Computed values

La₆Pt₄CuAuIn₆ in P6̄2m by HSE12s -> calculated bandgap 0.00 eV
USi3 in Pm-3m, (111) surface, 11.5 Å film by HSEsol -> density of states N(E) averaged over approximately EF ± 0.2 eV 0.580 states/eV per atom
ScGa₄Al₃N₈ in Cm, neutral vacant aluminum site (Va_Al) (site 1 of 3), 32-atom cell, from the pure elements by r2SCAN+D3(BJ) (remark: doubtful: the cell, or its vacuum, may be too small for this result) -> defect formation enthalpy ΔHf 9.06 eV
Ga3N2P in C2, (100) surface, 10.1 Å film by HSE06 -> γ_surf 0.88 J m⁻²
NdAl₂Ge₂ in P3̄m1, (112̄0) surface plane, 4.2 Å film by PBEsol -> γ_surf 1.00 J m⁻²
V₅CoPt₄ in P4/mmm, (110) surface plane, 3.8 Å film by PBEsol -> density of states N(E) averaged over approximately EF ± 0.2 eV 1.354 states/eV per atom
Ca3MgSO3 in Amm2 by MACE-MPA-0 (machine-learned potential) -> maximum zone-centre phonon frequency ω_max of the modelled cell 414.2 cm⁻¹
MoAl₁₂ in Im3̄, substitutional titanium impurity at the aluminum site (Ti_Al), 8.33% Ti by AM05 -> density of states N(E) averaged over approximately EF ± 0.4 eV 0.507 states/eV per atom
TaSe₄ in P4/mcc, (110) surface plane, 8.3 Å film by HSE06 -> calculated bandgap 0.00 eV
BaMnFeAs₂ in I4̄m2, (100) surface plane, 5.9 Å film by r²SCAN -> mean nearest-neighbor separation 2.572 Å, vertical distance between the film's topmost and bottommost nuclei 4.463 Å, min. internuclear distance 2.332 Å
TaW₂Mo in F4̄3m, (110) surface plane, 4.5 Å film by HSE06 -> calculated bandgap 0.00 eV
SrAuAs in P6̄m2 by optPBE-vdW (remark: doubtful: it includes the strain energy of another functional's geometry) -> formation energy -0.95 eV per atom
TiV₂ in I4/mmm, (110) surface plane, 4.3 Å film by r2SCAN+D3(BJ)-ATM -> vacuum work function 4.49 eV
WMoTe₄ in Cmm2, freestanding sheet, 2 layers by r²SCAN -> calculated bandgap 1.15 eV
HfNb₂Ir₉ in P3̄m1 by LDA -> atomic volume 14.5 Å³/atom
Ba₂Nb₂O₇ in C2/m, substitutional calcium impurity at the barium site (Ca_Ba), 1 in 6 by HSE06 -> calculated maximum bandgap in the neighbourhood of the Fermi energy 5.688 eV, calculated occupied-unoccupied gap 5.688 eV
YRu₂Ge₂ in I4/mmm by PBEsol+DMFT -> largest screened d-shell local moment in the paramagnetic phase 0.064 μB, maximum instantaneous local moment of a d shell 1.453 μB, quasiparticle mass enhancement 1.094
SrLaAuGe in F4̄3m by PET-OMat-S (machine-learned potential) -> lowest q = 0 optical phonon frequency ν_opt (minus sign if imaginary) 53.13 cm⁻¹
Co₂Al₅ in P6₃/mmc, substitutional gallium impurity at the cobalt site (Ga_Co) (12-fold site), 1 in 8 by OFR2 -> density of states N(E) averaged over approximately EF ± 0.4 eV 0.351 states/eV per atom
Sc5Ag4Zn in P4/mmm, (110) surface, 9.5 Å film by PET-OMAD-S (machine-learned potential) -> γ_surf 1.21 J m⁻²
Nb₃CrAl₂C₂ in P3m1, (112̄0) surface plane, 6.1 Å film by HSE06 -> density of states N(E) averaged over approximately EF ± 0.2 eV 0.364 states/eV per atom, spin polarization around the Fermi energy -16.64 %, highest spin moment of any atom 2.587 μB
Ca₄Mg₃H₁₄ in P6̄2m, neutral vacant hydrogen site (Va_H) (12-fold site), 63-atom cell by PBEsol -> net magnetic moment of the simulation cell (spin only) 1 μB, highest spin moment of any atom 0.047 μB
MgZrTiO₅ in C2/m, (001) surface plane, 10.2 Å film by HSEsol -> calculated Eg (direct) 3.657 eV
CrMoB in P4/nbm by PBEsol -> calculated bandgap 0.00 eV